RPBE//r2SCAN+rVV10 run on bare CoO(100), reaction Co* + H(Me2amd)(g) → Co(Me2amd)* + H* (on O) (Me2amd = N,N'-dimethylacetamidinate) at a top Co atom (originally bonded to 5 O), 1.42 nm² cell (remark: not checked against measurements; a state may be metastable) finished: ΔE_rxn for the ligand-uptake step = 0.04 eV
ωB97M-V//r2SCAN+rVV10 run on α-AlF3 (11-20) surface, reaction Al(NH3)* + NH3(g) → Al(NH3)2* at a top Al atom (originally bonded to 5 F), lateral cell area of 1.39 nm² (remark: not checked against measurements; a state may be metastable) finished: ΔE_rxn for the ligand-uptake step = -1.36 eV
ωB97M-V//r2SCAN+rVV10 run on ScF3(100) slab at its fivefold-coordinated site, reaction Sc(OiPr)* + F* + iPrOH(g) → Sc(OiPr)2* + HF(g) at a top Sc atom (originally bonded to 5 F), lateral cell area of 1.62 nm² (remark: not checked against measurements; a state may be metastable; includes a rearrangement of the surface) finished: ΔE_rxn for the ligand-uptake step = 0.41 eV
HSE06-D3(BJ)//r2SCAN+rVV10 run on (001) surface of SnF4, reaction SnBr2* + F* + SiBr4(g) → SnBr3* + SiFBr3(g) at a top Sn atom (originally bonded to 6 F), lateral cell area of 1.65 nm² (remark: not checked against measurements; a state may be metastable) finished: ΔE_rxn for the ligand-uptake step = -0.29 eV
r2SCAN+rVV10 run on fluorinated (110) surface of rutile SnO2 bearing 9.3 F atoms per nm², reaction Sn* + DME(g) → Sn(DME)* (DME = 1,2-dimethoxyethane) at a top Sn atom (originally bonded to 5 O and 1 F), lateral cell area of 1.29 nm² (remark: not checked against measurements; a state may be metastable; sensitive to the slab's thickness) finished: ΔE_rxn for the ligand-uptake step = 0.73 eV
r2SCAN+rVV10 run on (10-10) surface of LaCl3, reaction La(OH)* + Cl* + H2O(g) → La(OH)2* + HCl(g) at a top La atom (originally bonded to 8 Cl), lateral cell area of 1.96 nm² (remark: not checked against measurements) finished: ΔE_rxn for the ligand-uptake step = 0.27 eV
rev-vdW-DF2//r2SCAN+rVV10 run on amorphous HfOF2, reaction HfI3* + F* + HI(g) → HfI4* + HF(g) at a top Hf atom (originally bonded to 6 F), 1.39 nm² cell (remark: not checked against measurements; a state may be metastable; one site of one small amorphous model) finished: ΔE_rxn for the ligand-uptake step = 0.87 eV
RPBE//r2SCAN+rVV10 run on fluorinated anatase TiO2(101), with 10.3 F per nm², reaction Ti* + F* + HI(g) → TiI* + HF(g) at a top Ti atom (originally bonded to 4 O and 2 F), 1.16 nm² cell (remark: not checked against measurements) finished: ΔE_rxn for the ligand-uptake step = 0.38 eV
rev-vdW-DF2//r2SCAN+rVV10 run on fluorinated α-Al2O3 (0001) surface with an F coverage of 10.2 nm⁻², reaction Al* + F* + HCOOH(g) → Al(HCOO)* + HF(g) at a top Al atom (originally bonded to 3 F and 3 O), reconstructed surface, 1.37 nm² cell (remark: not checked against measurements; the surface has many rebuilt forms, and lower ones may exist) finished: ΔE_rxn for the ligand-uptake step = -1.01 eV
RPBE//r2SCAN+rVV10 run on α-PdCl2 (110) surface, reaction Pd* + Cl* + CH3OH(g) → Pd(OCH3)* + HCl(g) at a top Pd atom (originally bonded to 4 Cl), lateral cell area of 1.55 nm² (remark: not checked against measurements) finished: ΔE_rxn for the ligand-uptake step = 0.75 eV
ωB97M-V//r2SCAN+rVV10 run on GaN(0001) with 0.75 ML Cl (relative to top-layer Ga), reaction Ga(CH3COO)* + Cl* + CH3COOH(g) → Ga(CH3COO)2* + HCl(g) at a top Ga atom (originally bonded to 3 N and 2 Cl), lateral cell area of 1.05 nm² (remark: not checked against measurements; a state may be metastable; the polar slab has an unscreened field) finished: ΔE_rxn for the ligand-uptake step = 3.21 eV
ωB97M-V//r2SCAN+rVV10 run on ZnF2(101), reaction Zn* + F* + HCl(g) → ZnCl* + HF(g) at a top Zn atom (originally bonded to 5 F), 1.32 nm² cell (remark: not checked against measurements) finished: ΔE_rxn for the ligand-uptake step = -0.39 eV
rev-vdW-DF2//r2SCAN+rVV10 run on (-111) surface of HfF4, reaction Hf(acac)2* + F* + Sn(acac)2(g) → Hf(acac)3* + SnF(acac)(g) at a top Hf atom (originally bonded to 6 F), lateral cell area of 1.78 nm² (remark: not checked against measurements; a state may be metastable) finished: ΔE_rxn for the ligand-uptake step = 0.43 eV
RPBE//r2SCAN+rVV10 run on GaF3(01-12) at its sixfold site, reaction Ga* + F* + H(Me2amd)(g) → Ga(Me2amd)* + HF(g) (Me2amd = N,N'-dimethylacetamidinate) at a top Ga atom (originally bonded to 6 F), 2.01 nm² cell (remark: not checked against measurements) finished: ΔE_rxn for the ligand-uptake step = -0.28 eV
HSE06-D3(BJ)//r2SCAN+rVV10 run on (100) surface of HfF4, reaction Hf* + F* + NH3(g) → Hf(NH2)* + HF(g) at a top Hf atom (originally bonded to 6 F), lateral cell area of 1.52 nm² (remark: not checked against measurements) finished: ΔE_rxn for the ligand-uptake step = 0.65 eV
RPBE//r2SCAN+rVV10 run on F-terminated bixbyite Y2O3(111) (3.1 F nm⁻²), reaction Y(OCH3)2* + F* + Si(CH3)3(OCH3)(g) → Y(OCH3)3* + SiF(CH3)3(g) at a top Y atom (originally bonded to 3 O and 3 F), lateral cell area of 1.94 nm² (remark: not checked against measurements) finished: ΔE_rxn for the ligand-uptake step = 0.21 eV
HSE06-D3(BJ)//r2SCAN+rVV10 run on fluorinated monoclinic HfO2(-111), with 18.3 F per nm², reaction Hf(SCH3)2* + F* + CH3SH(g) → Hf(SCH3)3* + HF(g) at a top Hf atom (originally bonded to 6 F; already out on the surface, 6.3 Å from its lattice site), in a rebuilt form of the surface, 1.31 nm² cell (remark: not checked against measurements; includes a rearrangement of the surface; the surface has many rebuilt forms, and lower ones may exist; the surface is metastable, as it has a lower form) finished: ΔE_rxn for the ligand-uptake step = 0.66 eV
rev-vdW-DF2//r2SCAN+rVV10 run on (111) surface of SrF2, reaction Sr(OiPr)* + F* + iPrOH(g) → Sr(OiPr)2* + HF(g) at a top Sr atom (originally bonded to 7 F), lateral cell area of 1.29 nm² (remark: not checked against measurements) finished: ΔE_rxn for the ligand-uptake step = 0.69 eV
rev-vdW-DF2//r2SCAN+rVV10 run on (10-14) surface of MnCl2, reaction Mn(CF3COO)* + Cl* + CF3COOH(g) → Mn(CF3COO)2* + HCl(g) at a top Mn atom (originally bonded to 5 Cl), lateral cell area of 1.58 nm² (remark: not checked against measurements) finished: ΔE_rxn for the ligand-uptake step = 0.19 eV
HSE06-D3(BJ)//r2SCAN+rVV10 run on amorphous ZrF4, reaction Zr(OCH3)2* + F* + Si(CH3)3(OCH3)(g) → Zr(OCH3)3* + SiF(CH3)3(g) at a top Zr atom (originally bonded to 6 F), 1.39 nm² cell (remark: not checked against measurements; a state may be metastable; one site of one small amorphous model) finished: ΔE_rxn for the ligand-uptake step = -0.21 eV
ωB97M-V//r2SCAN+rVV10 run on AgCl(100), reaction Ag* + Cl* + HCOOH(g) → Ag(HCOO)* + HCl(g) at a top Ag atom (originally bonded to 4 Cl), 1.81 nm² cell (remark: not checked against measurements; the whole slab distorted, so it may not be the real surface) finished: ΔE_rxn for the ligand-uptake step = 0.97 eV